Simulation summary

Compound & Symmetry & Theory & Cell volume per atom [Å³/atom] \\
\hline
D023 HfAl3 & I4/mmm & r2SCAN meta-GGA & 16.8 \\